Calculated properties

Mg5Au2Ga in Pbam | DFT (r2SCAN) | volume-normalized absorption cross section of a small nanosphere in water (400–700 nm) 10 μm²/μm³ | volume-normalized absorption cross section of a small nanosphere in water (700–1350 nm) 2.0 μm²/μm³
Pd3GeAs in Pmc21 | DFT (r2SCAN) | volume-normalized absorption cross section of a small nanosphere in water (400–700 nm) 17 μm²/μm³ | volume-normalized absorption cross section of a small nanosphere in water (700–1350 nm) 5.0 μm²/μm³
Ta3Nb4 in I4/mmm | DFT (r2SCAN) | volume-normalized absorption cross section of a small nanosphere in water (400–700 nm) 15 μm²/μm³ | volume-normalized absorption cross section of a small nanosphere in water (700–1350 nm) 4.3 μm²/μm³
Zr2NbSn in P4/mmm | DFT (r2SCAN) | volume-normalized absorption cross section of a small nanosphere in water (400–700 nm) 13 μm²/μm³ | volume-normalized absorption cross section of a small nanosphere in water (700–1350 nm) 4.7 μm²/μm³
In3Se4 in C2/m | r2SCAN+rVV10 | volume-normalized absorption cross section of a small nanosphere in water (400–700 nm) 8.7 μm²/μm³ | volume-normalized absorption cross section of a small nanosphere in water (700–1350 nm) 6.2 μm²/μm³
Sr2Pd2Cu in C2/c | DFT (r2SCAN) | volume-normalized absorption cross section of a small nanosphere in water (400–700 nm) 24 μm²/μm³ | volume-normalized absorption cross section of a small nanosphere in water (700–1350 nm) 7.9 μm²/μm³
Mo3PtGaN in P213 | DFT (r2SCAN) | volume-normalized absorption cross section of a small nanosphere in water (400–700 nm) 11 μm²/μm³ | volume-normalized absorption cross section of a small nanosphere in water (700–1350 nm) 3.8 μm²/μm³
Na2MgRhO4 in P2/m | DFT (r2SCAN) | volume-normalized absorption cross section of a small nanosphere in water (400–700 nm) 6.7 μm²/μm³ | volume-normalized absorption cross section of a small nanosphere in water (700–1350 nm) 2.8 μm²/μm³